Relaxed structures from a DFT study of Ge on Al's site next to Hf on Al's site in AlN (P63mc)

They can include metastable forms, forms that only their symmetry keeps from distorting, and reference structures, such as a clean host or a free molecule. Many lattices were held, and may come from another functional. Learned potentials proposed many of the starting structures, and made any amorphous part.

A supercell with the defect (78 Al, 1 Ge, 1 Hf and 80 N atoms), relaxed in r2SCAN:
160
Lattice="-12.4285 0 0 6.2142 -5.3817 9.9579 -1.5536 13.4542 0" pbc="T T T"
Al -12.421 1.774 0.026
Al -9.327 1.779 0.018
Al -6.224 1.796 0
Al -10.869 4.476 0.013
Al -12.42 7.168 0.006
Al -9.328 7.179 0.008
Al -10.889 9.878 0.016
Al -7.78 9.873 0.009
Al -9.344 12.559 0.016
Al -6.242 12.557 0.002
Ge -12.554 12.484 0.051
N -1.64 -0.814 1.838
N -1.524 9.744 1.837
N -7.735 -0.899 1.909
N -4.664 -0.891 1.897
N -9.303 1.823 1.91
N -6.221 1.792 1.902
N -3.117 1.819 1.893
N 0.027 1.783 1.931
N -10.867 4.479 1.911
N -7.755 4.494 1.893
N -4.664 4.485 1.885
N -1.551 4.479 1.894
N -9.322 7.179 1.905
N -6.208 7.184 1.892
N -3.113 7.156 1.888
N 0.018 7.155 1.903
N -10.87 9.895 1.923
N -7.763 9.872 1.908
N -4.645 9.878 1.896
Hf -1.435 11.727 2.383
Al -7.772 0.893 2.513
Al -4.662 0.906 2.486
Al -1.572 0.953 2.503
Al -9.3 3.609 2.494
Al -6.209 3.585 2.478
Al -3.113 3.603 2.484
Al -0.001 3.598 2.501
Al -10.866 6.267 2.496
Al -7.759 6.285 2.476
Al -4.665 6.271 2.476
Al -1.552 6.272 2.479
Al -3.114 8.935 2.481
Al 0.04 8.927 2.505
Al -9.311 8.968 2.498
Al -6.206 8.975 2.482
Al -7.745 11.666 2.504
Al -4.683 11.671 2.492
Al -10.816 1.036 2.681
Al -10.727 11.643 2.679
N -10.623 -0.751 2.813
N -6.174 -1.789 4.399
N -3.097 -1.784 4.386
N -7.764 0.894 4.416
N -4.652 0.899 4.389
N -1.551 0.908 4.402
N -9.305 3.613 4.389
N -6.203 3.582 4.376
N -3.107 3.593 4.386
N -0.02 3.619 4.398
N -7.76 6.279 4.378
N -4.66 6.276 4.376
N -1.56 6.287 4.38
N 1.548 6.276 4.389
N -9.302 8.95 4.388
N -6.202 8.978 4.379
N -3.101 8.963 4.376
N 0.009 8.969 4.4
N -0.045 -1.822 4.487
N -9.163 -1.879 4.567
N 1.554 1.076 4.569
Al 1.632 -0.853 4.806
Al -6.209 7.182 4.948
Al -4.64 -0.892 4.991
Al -1.563 -0.884 5.022
Al -6.204 1.793 4.981
Al -3.11 1.804 4.988
Al -0.029 1.848 5.049
Al -7.751 4.483 4.955
Al -4.66 4.485 4.967
Al -1.566 4.502 4.984
Al 1.553 4.482 4.978
Al -9.323 7.167 4.955
Al -3.111 7.176 4.97
Al -0.007 7.169 4.981
Al -1.555 9.846 5.017
Al 1.584 9.818 5.046
Al -7.76 9.87 4.974
Al -4.648 9.873 4.97
Al -7.699 -0.895 5.058
Al -9.283 1.843 5.051
N 1.568 -0.892 6.827
N -7.763 4.457 6.843
N -9.347 7.181 6.844
N -6.229 7.17 6.841
N -6.211 -3.59 6.873
N -3.104 -3.59 6.87
N -0.003 -3.606 6.904
N 3.104 -3.62 6.927
N -7.727 -0.887 6.94
N -4.648 -0.901 6.891
N -1.563 -0.887 6.908
N -6.2 1.79 6.881
N -3.112 1.801 6.888
N -0.03 1.814 6.932
N 3.139 1.803 6.93
N -4.662 4.487 6.864
N -1.566 4.492 6.885
N 1.547 4.479 6.877
N -3.121 7.179 6.868
N -0.019 7.169 6.878
Al 0.025 -1.783 7.431
Al 3.105 -1.789 7.431
Al 1.554 0.888 7.428
Al -6.205 3.582 7.449
Al -7.799 6.259 7.359
Al -4.678 6.282 7.43
Al 1.536 6.275 7.448
Al -6.214 8.957 7.432
Al -6.193 -1.805 7.495
Al -3.103 -1.802 7.483
Al -7.747 0.902 7.5
Al -4.655 0.892 7.477
Al -1.566 0.903 7.496
Al -3.116 3.594 7.476
Al -0.012 3.601 7.488
Al 3.103 3.591 7.468
Al -1.574 6.282 7.471
Al -3.114 8.966 7.48
Al -0.007 8.957 7.491
Al 3.115 8.966 7.467
N -7.906 6.198 9.211
N -4.665 -4.509 9.331
N -4.687 6.283 9.329
N 1.509 6.274 9.347
N -1.567 -4.492 9.379
N 1.545 -4.49 9.385
N 4.667 -4.478 9.363
N -6.199 -1.817 9.393
N -3.111 -1.812 9.38
N 0 -1.798 9.352
N 3.108 -1.792 9.352
N -4.657 0.888 9.376
N -1.566 0.898 9.388
N 1.545 0.89 9.35
N 4.672 0.895 9.392
N -6.204 3.58 9.351
N -3.123 3.598 9.381
N -0.013 3.597 9.383
N 3.079 3.568 9.361
N -1.585 6.281 9.37
Al 3.102 -3.578 9.945
Al -1.55 -0.905 9.949
Al 1.552 -0.901 9.936
Al 4.663 -0.909 9.949
Al 0 1.792 9.945
Al 3.095 1.773 9.943
Al 4.644 4.428 9.884
Al 3.046 7.185 9.883
Al 1.544 4.486 9.952
